{"formula": "vanadium niobium carbide VNbC2", "sg": "P4/mmm, #123", "case": "(110) surface plane, 6.5 Å film", "xc": "SevenNet-0 (machine-learned potential)", "γ_surf [J m⁻²]": 1.48}
{"formula": "nickel silicide NiSi", "case": "(100)-oriented slab, about 10 Å thick", "xc": "RPBE", "workfunction [eV]": 4.71}